{"formula": "perovskite (SrZrO3)_8 cell with Y occupying 1 and Nb occupying 1 of the Zr positions", "case": "lowest arrangement found, stress-free, space group P-1", "xc": "DD-PBE0 on r2SCAN+rVV10 geometries", "remark": "not checked against measurements", "calculated bandgap energy [eV]": 4.8}
{"formula": "Pca2₁ ZrO2 with 6.25% Ba on cation sites, compensated by vacancies on 3.12% of O sites", "case": "clamped to the polar phase's (111) plane at 0% biaxial strain, in its own lowest orientation, one quasi-random Zr30Ba2O62 cell", "xc": "DFT-LDA", "remark": "not checked against measurements", "calculated bandgap energy (counting any defect levels) [eV]": 3.6}